{"compound": "CaPtAl2", "space_group": "Cmcm", "method": "DFT (r2SCAN)", "ε_2^inter(3 eV)": 10, "ε_2^inter(5 eV)": 4.9}